crystal	case	method	remark	result
bare (10-10) face of ruthenium	HfCl4 adsorbed on a full inhibitor layer of aniline (bound by aniline → C6H6N* + ½ H2; 3.3 per nm²), surface cell area 0.92 nm²	transition-state theory on r²SCAN+rVV10	not checked against measurements; r2SCAN+rVV10's magnetism here may be an artefact; with estimated vibrations	log10 of the prefactor of molecular desorption in s⁻¹ (250 °C) 17.9
bare (110) face of tungsten	HfI4 adsorbed on a full inhibitor layer of pyridine (bound by pyridine → C5H4N* + ½ H2; 4.7 per nm²), less one molecule per cell,, surface cell area 1.48 nm²	transition-state theory on r²SCAN+rVV10	not checked against measurements; it binds more strongly between the inhibitors; with estimated vibrations	log10 of the prefactor of molecular desorption in s⁻¹ (250 °C) 18.8; log10 of the rate constant of molecular desorption in s⁻¹ (250 °C) 7.6; log10 of the rate constant of molecular desorption in s⁻¹ (350 °C) 9.4
Mo(110), with half a layer of O in threefold hollows (2×1)	MoCl5 adsorbed on a full inhibitor layer of aniline (bound by aniline → C6H6N* + ½ H2; 3.9 per nm²), 1.82 nm² cell	transition-state theory on r²SCAN+rVV10	not checked against measurements; the adsorbed precursor is ionized, so this holds only at about one per cell; with estimated vibrations	log10 of the prefactor of molecular desorption in s⁻¹ (400 °C) 16.8